Calculated properties

P4N6O (#58), Ge_P defect (next to 4 N), 1 out of 16 | DD-r2SCANH | calculated maximum bandgap in the neighbourhood of the Fermi energy: 5.523 eV | calculated electronic gap between occupied and empty levels: 1.813 eV | net μ_spin per cell: 1 Bohr magnetons | maximum site-projected spin moment: 0.224 Bohr magnetons
TiWCr2N2 (#99), (110) surface, 6.2 Å thick layer | r²SCAN | work function: 4.0 eV
Zr2Ni2Sn (P42/mnm), (100) surface, 7.0 Å film | r²SCAN | mean NN distance: 2.569 Å | slab thickness d between the centres of the outermost atoms: 5.755 Å | minimum atomic pair distance r_min: 2.468 Å
Na3Bi3ZrS8 (#166) | HSE06 | density: 4.651 g/cm^3 | mean NN distance: 2.725 Å | lattice constant a: 7.956 Å | unit-cell parameter c: 20.39 Å | mean separation ⟨d⟩ between sodium and its 6 closest neighbors: 2.925 Å
BeMg2ZnS4 (#5) | HSE06 | mixing energy relative to BeZn3S4 and BeMg3S4 in the I-42m structure: 0.487 meV atom⁻¹
Pb3CdSeTe3 (#47), Pb_Te⁰ defect (site 1 of 2), supercell of 32 atoms | LDA (remark: doubtful) | net μ_spin per cell: 0.399 Bohr magnetons | maximum site-projected spin moment: 0.114 Bohr magnetons
La6IrTe2 (#189) | HSE06 | ΔH_f: -1.0 eV atom⁻¹
Mg5Pd2Cu (#55) | PBEsol | density of states N(E) averaged over approximately E_F ± 0.4 eV: 0.334 states/eV per atom
Ru3Ga2Al, (010)-oriented slab, ≈13-Å-thick layer, film plane {110} in the underlying cubic frame, outermost Ga exchanged for Ge | HISS | density of states N(E) averaged over approximately E_F ± 0.2 eV: 0.390 states/eV per atom
YOs2Si2 (#139), (100) surface, 4.1 Å thick layer | PBEsol | density of states N(E) averaged over approximately E_F ± 0.2 eV: 0.988 states/eV per atom
Ca2RuNiGe2 (P-4m2), Fe substituting for Ru, 1 in 4 | r²SCAN | substitution energy: 0.7 eV
SnZnSeTe (Cm), neutral Zn vacancy, 36-atom cell, from the pure elements | LDA (remark: doubtful: it includes the strain energy of another functional's geometry) | E_form: 1.1 eV